bond-breaking step CH3CH(CH3)OH* → CH3CH(CH2)OH* + hydrogen adatom on rhodium (111) with a preadsorbed CH2CHCH2 density of 3.0 nm⁻², supercell area of 1.01 nm² by r²SCAN+rVV10//rev-vdW-DF2 (remark: the same calculation in rev-vdW-DF2 missed its lab check on clean surfaces' barriers; the slab's lower magnetic state isn't used; it binds differently on the clean surface) -> transition-state energy relative to that on the clean surface, both referenced to the gas phase 0.39 eV
HfO2 (Pca21), La on Hf's site next to Ta on Hf's site, charge -1, spin 1/2, about C1 symmetry, nucleus: O with 1 Ta at 1.94 Å, 1 Hf at 2.05 Å and 1 La at 2.41 Å, 1.94 Å from the atom with the most spin by PBEsol on HSE06 geometries (remark: the electron may be partly the host's own) -> ¹⁷O hyperfine coupling (Axx + Ayy + Azz)/3 3.01 MHz, uniaxial hyperfine constant b of the oxygen-17 nucleus (A∥ = a + 2b) -2.53 MHz, quadrupolar coupling constant χ of oxygen-17 -1.20 MHz, N↑ − N↓ in the atom's Voronoi cell 0.039 electrons
the reaction SiF* → F* + Si* on Pt(111) by RPBE//rev-vdW-DF2 (remark: the saddle has no imaginary mode on a rigid slab; the top lies below the separated reactants or products) -> barrier height from the adsorbed reactant to the transition state 2.52 eV
trivalent Si center back-bonded to two N atoms and one O atom near the Si(001)/Si4O5N2 interface, 1.9 Å into the amorphous Si4O5N2 from interface 1, total charge 0, reaction: Si-H + H2S → Si-SH + H2 by HISS (remark: one path at one site in one model; an end point may not be fully relaxed; the products have a lower arrangement; not checked against measurements) -> energy of the final state with respect to the neutral passivated site alone and a free H2S molecule 0.39 eV
gaseous GaMe(OtBu), name: (tert-butoxo)(methyl)gallium by CCSD(T)//ωB97X-D3(BJ) (remark: not checked against measurements) -> vertical ionization potential 7.28 eV, adiabatic IE 6.29 eV, EA (vertical) 1.06 eV, EA_adiab 1.49 eV, vertical detachment energy of the anion 1.77 eV
amorphous indium gallium zinc oxide with an atomic ratio of In:Ga:Zn = 5:1:3, O atom (bonded to 2 In and 1 Zn; to 3 In and 1 Zn without the defect; 2.40 Å from the defect) at interstitial H (charge -1; as a hydroxyl; nearest metals In at 2.3 Å, Zn at 2.5 Å, In at 2.5 Å, In at 2.7 Å and Zn at 3.0 Å) by r2SCAN (remark: such values missed their lab check; a learned potential made the glass; metals trap two of the electrons, and in HSE06 such forms are almost never as stable as charge +1; includes a lasting rearrangement of the glass) -> ¹⁷O quadrupolar coupling constant C_Q 4.73 MHz, asymmetry parameter η of the electric field gradient tensor 0.16
rock-salt MgO with 1 Ga for Mg and 1 Li for Mg in 16 formula units, lowest arrangement found, stress-free, space group I4/mmm, pseudocubic axes a ≤ b ≤ c, single domain at 0 K and fixed strain by PBEsol (remark: the same calculation in r2SCAN+rVV10 missed its lab check; r2SCAN+rVV10 misses the rise in permittivity seen in real (Be,Mg)O films) -> average total (electronic + ionic) dielectric constant 11.1, total (electronic + ionic) dielectric constant along a 11.2, εb(0) 11.2, static permittivity parallel to the c axis 10.9
non-crystalline In-Ga oxide of metal composition In:Ga = 1:2, O atom (bonded to 2 In and 1 Ga; 3.53 Å from the defect) at interstitial H (charge -1; as H on metal; nearest metals Ga at 1.6 Å, Ga at 1.8 Å, Ga at 2.9 Å, Ga at 3.1 Å and In at 3.2 Å) by r2SCAN (remark: such values missed their lab check; a learned potential made the glass; usually not the lowest form at this charge; includes a lasting rearrangement of the glass) -> ¹⁷O quadrupolar coupling constant C_Q 4.80 MHz, asymmetry parameter η of the electric field gradient tensor 0.52
an O vacancy with 2 Al in place of 2 Hf beside it near the interface of monoclinic HfO2(001) on amorphous SiO2, 0.2 Å into the monoclinic HfO2 from interface 1 by HSE06 (remark: one site in one model; this method missed its lab check) -> one third of the trace of the 29Si hyperfine tensor A, atom with the most spin, charge state -1 -1264.3 MHz
tetragonal germanium oxide, V_{O}-mediated S_{O} diffusion, path: the lowest for long-range travel within one plane, charge +2 by HSE06 (remark: a rival form or path lies close; not checked against measurements) -> lowest principal value of the elastic dipole difference, saddle point minus orientation-averaged ground state (positive = expansive) -1.4 eV, second-largest eigenvalue of the migration dipole tensor P_sad − ⟨Pgs⟩, ground state averaged over its orientations, positive sign for dilation 6.7 eV, largest principal value of the saddle-point elastic dipole tensor relative to the orientationally averaged ground-state dipole tensor (positive for lattice expansion) 8.7 eV
amorphous solid Ti60Al15C25, melt-quench model by r²SCAN on PBEsol geometries (remark: some light atoms bonded to each other; a learned potential made the glass) -> D(EF) 0.74 states/(eV atom)
amorphous-phase Nb2O5, reaction Nb-O + H2S → Nb-SH + H-O of one molecule with one Nb-O bond, single 2.01 Å bond picked for low TS energy, attacked Nb 5-fold coordinated by O, leaving O 2-fold coordinated by Nb, bond angle at that O 151° by r²SCAN on r²SCAN+rVV10 geometries (remark: the same calculation in r2SCAN+rVV10 missed its lab check on reaction energies; a learned potential made the glass; other bonds change too; the search is unsure in glasses with a metal; the attacked bond doesn't fully break) -> net reaction energy E_rxn (reference: molecule in vacuum and empty glass matrix, negative values favorable) -0.10 eV
ZrSi2 (zirconium disilicide) (Cmcm, No. 63), Ru_{Si}, lowest-energy inequivalent site by r2SCAN (remark: not checked against measurements) -> heat of solution of ruthenium (references: bulk Ru and bulk Si) 0.68 eV
C-type scandium(III) oxide, V_{O}–H_{i} complex, charge state +1 by r2SCAN (remark: such values missed their lab check; the H fills the vacancy) -> initial-state chemical shift of the oxygen 1s binding energy for one atom 2.6 Å from the centre of the defect, referenced to the perfect lattice 0.37 eV, mean initial-state O 1s binding energy shift of 3 atoms at 2.7 Å from the defect centre, relative to the pristine crystal 0.36 eV, initial-state chemical shift of the oxygen 1s binding energy for one atom 2.8 Å from the centre of the defect, referenced to the perfect lattice 0.36 eV, mean initial-state O 1s binding energy shift of 4 atoms at 3.2 Å from the defect centre, relative to the pristine crystal 0.26 eV, mean initial-state O 1s binding energy shift of 2 atoms at 3.4 Å from the defect centre, relative to the pristine crystal 0.23 eV, initial-state chemical shift of the oxygen 1s binding energy for one atom 4.0 Å from the centre of the defect, referenced to the perfect lattice 0.34 eV
O-site vacancy in 5:1 In:W amorphous oxide (cation atomic ratio) by HSE06 (relaxed in HSE06) (remark: a learned potential made the glass; probably too shallow; leaves out levels buried in the valence band) -> standard deviation across sites of the occupied Kohn–Sham defect state energy, in the 0 charge state 0.36 eV
non-crystalline In-Zn oxide of metal composition In:Zn = 5:1, O atom (neighbours Zn at 1.96 Å (which has 4 O), In at 2.11 Å (5 O), In at 2.20 Å (4 O), In at 2.27 Å (6 O); 2.42 Å from the defect) at an O vacancy with one H 2.6 Å away (charge 0; as H on metal; the missing O was bonded to 3 In; the metals nearest to the vacant site are In at 2.0 Å, In at 2.1 Å, In at 2.3 Å, Zn at 3.3 Å and Zn at 3.3 Å) by LAK on r²SCAN geometries (remark: a learned potential made the glass; it may ionize in a larger cell; this form is never the stable one in HSE06) -> site-projected s spin magnetisation (PAW sphere) 0.010 electrons, on-site p spin magnetisation within the PAW radius 0.072 electrons